With r2SCAN, we obtain for Zn2SSe in Cm a lattice constant a of 14.48 Å, a lattice constant b of 3.904 Å, a lattice constant c of 9.317 Å, a density of 4.752 g/cm³, a mean distance to the nearest neighbour of 2.372 Å and a β of the conventional cell of 105.7 °.

With PBE, we obtain for Ga4In3As3Sb4 in R3m, No. 160 a lattice constant a of 4.387 Å, a lattice constant c of 75.33 Å, a density of 5.297 g/cm³ and a mean distance to the nearest neighbour of 2.633 Å.

With PBEsol, we obtain for Hg2STe in P-4m2 (+0.5% uniaxial strain along [001]) a lattice constant a of 4.386 Å, a lattice constant c of 6.215 Å, a density of 7.791 g/cm³, a mean distance to the nearest neighbour of 2.643 Å, a shortest distance from Hg to its first shell of neighbours of 2.595 Å and a longest distance from Hg to its first shell of neighbours of 2.787 Å.

With r2SCAN, we obtain for SnWO5 in Pmm2 (at 12 GPa) a lattice constant a of 3.760 Å, a lattice constant b of 13.09 Å, a lattice constant c of 3.757 Å, a density of 6.872 g/cm³, a mean distance to the nearest neighbour of 1.862 Å and a shortest distance from O to its first shell of neighbours of 1.769 Å.